According to r²SCAN-D4//ωB97X-D3(BJ), the gas-phase ion-pair formation e⁻ + AlH2(OEt) → AlH(OEt)⁺ + H⁻ + e⁻ (remark: not checked against measurements) has a thermochemical threshold at 0 K of 9.63 eV.
At the B2GP-PLYP-D3(BJ)//ωB97X-D3(BJ) level, the gas-phase dissociative ionization e⁻ + Mo(EtCp)2H2 → Mo(EtCp)H2⁺ (rearranged) + EtCp + 2 e⁻ (remark: not checked against measurements) shows a thermochemical threshold at 0 K of 11.84 eV.
At the r²SCAN-D4//ωB97X-D3(BJ) level, dissociative ionization of gaseous RuH(CO)₄ to RuH(CO)₃⁺ + CO + 2e⁻ by electron impact (remark: not checked against measurements) shows a thermochemical threshold at 0 K of 9.09 eV.
At the ωB97M-V//ωB97X-D3(BJ) level, the dissociative (e,2e) ionization of gas-phase SbBr₂(NH₂) to NH₂⁺ and neutral SbBr₂ (remark: not checked against measurements) shows a thermochemical threshold at 0 K of 13.88 eV.
At the B2GP-PLYP-D3(BJ)//ωB97X-D3(BJ) level, dissociative electron capture by GeH₂(NH₂) in the gas phase giving GeH₂ + NH₂⁻ (remark: not checked against measurements) shows a thermochemical threshold at 0 K of 1.93 eV.
According to ωB97M-V//ωB97X-D3(BJ), the gas-phase dissociative electron attachment e⁻ + SiMe(OH)2 → Si(OH)2 + CH3⁻ (remark: not checked against measurements) has a thermochemical threshold at 0 K of 1.53 eV.
According to ωB97M-V//ωB97X-D3(BJ), the gas-phase electron-impact dissociative ionization SiBr₂I + e⁻ → I⁺ + SiBr₂ + 2e⁻ (remark: not checked against measurements) has a thermochemical threshold at 0 K of 11.57 eV.
At the ωB97M-V//ωB97X-D3(BJ) level, the gas-phase ion-pair dissociation e⁻ + RhF(CO)₃ → Rh(CO)₃⁺ + F⁻ + e⁻ (remark: not checked against measurements) shows a thermochemical threshold at 0 K of 8.26 eV.
At the CCSD(T)//ωB97X-D3(BJ) level, the gas-phase ion-pair formation e⁻ + C3F6 → CF3CCF2⁺ (rearranged) + F⁻ + e⁻ (parent molecule: hexafluoropropene) (remark: not checked against measurements) shows a thermochemical threshold at 0 K of 9.62 eV.
According to CCSD(T)//ωB97X-D3(BJ), the gas-phase electron-impact dissociative ionization AlF₂(NH₂) + e⁻ → F⁺ + AlF(NH₂) + 2e⁻ (remark: not checked against measurements) has a thermochemical threshold at 0 K of 24.15 eV.
According to r²SCAN-D4//ωB97X-D3(BJ), H-atom loss on electron ionization of gaseous AsO₂H (products: AsO₂⁺ + H + 2 e⁻) (remark: not checked against measurements) has a thermochemical threshold at 0 K of 13.15 eV.
At the B2GP-PLYP-D3(BJ)//ωB97X-D3(BJ) level, the gas-phase dissociative electron attachment e⁻ + SbH → Sb + H⁻ (remark: not checked against measurements) shows a thermochemical threshold at 0 K of 1.90 eV.
At the r²SCAN-D4//ωB97X-D3(BJ) level, dissociative electron capture by Ir(NH₂) in the gas phase to form Ir⁻ and NH₂ (remark: not checked against measurements) shows a thermochemical threshold at 0 K of 1.61 eV.
According to PBE0-D3(BJ)//ωB97X-D3(BJ), the gas-phase dissociative ionization e⁻ + tfac → CH3C(O)CHCO⁺ + CF3 + 2 e⁻ (parent molecule: the neutral radical of the trifluoroacetylacetonato ligand) (remark: not checked against measurements) has a thermochemical threshold at 0 K of 10.52 eV.
At the B2GP-PLYP-D3(BJ)//ωB97X-D3(BJ) level, the gas-phase ion-pair formation e⁻ + Si(NMe2)2 → Si(NMe2)⁺ + NMe2⁻ + e⁻ (remark: not checked against measurements) shows a thermochemical threshold at 0 K of 9.41 eV.
At the PBE0-D3(BJ)//ωB97X-D3(BJ) level, the gas-phase dissociative electron attachment e⁻ + ZnEt(NEtMe) → ZnEt⁻ + NEtMe (remark: not checked against measurements) shows a thermochemical threshold at 0 K of 2.09 eV.
At the PBE0-D3(BJ)//ωB97X-D3(BJ) level, the gas-phase dissociative ionization e⁻ + IrCp(NH3) → IrCp + NH3⁺ + 2 e⁻ (remark: not checked against measurements) shows a thermochemical threshold at 0 K of 11.62 eV.
At the r²SCAN-D4//ωB97X-D3(BJ) level, C₂H⁻ formation through loss of neutral CN in DEA to gaseous HC₃N (parent molecule: cyanoacetylene) (remark: not checked against measurements) shows a thermochemical threshold at 0 K of 3.70 eV.
According to PBE0-D3(BJ)//ωB97X-D3(BJ), the gas-phase dissociative electron attachment e⁻ + AlMe2(iBu) → AlMe(iBu)⁻ + CH3 (remark: not checked against measurements) has a thermochemical threshold at 0 K of 2.51 eV.
According to r²SCAN-D4//ωB97X-D3(BJ), the gas-phase dissociative electron attachment e⁻ + GaMe2(OiPr) → GaMe(OiPr) + CH3⁻ (remark: not checked against measurements) has a thermochemical threshold at 0 K of 3.05 eV.
According to r²SCAN-D4//ωB97X-D3(BJ), the dissociation of an isolated CF₃O molecule into CF₃ and O⁻ upon capture of a free electron (parent molecule: trifluoromethoxy radical) (remark: not checked against measurements) has a thermochemical threshold at 0 K of 2.75 eV.
At the B2GP-PLYP-D3(BJ)//ωB97X-D3(BJ) level, the gas-phase dissociative ionization e⁻ + MoF4 → MoF3 + F⁺ + 2 e⁻ (remark: not checked against measurements) shows a thermochemical threshold at 0 K of 21.88 eV.
According to B2GP-PLYP-D3(BJ)//ωB97X-D3(BJ), the gas-phase electron-impact dissociative ionization HCO + e⁻ → H⁺ + CO + 2e⁻ (remark: not checked against measurements) has a thermochemical threshold at 0 K of 14.24 eV.
According to ωB97M-V//ωB97X-D3(BJ), the gas-phase dissociative ionization e⁻ + AlMe2(O2CH) → AlMe(O2CH)⁺ + CH3 + 2 e⁻ (remark: not checked against measurements) has a thermochemical threshold at 0 K of 9.97 eV.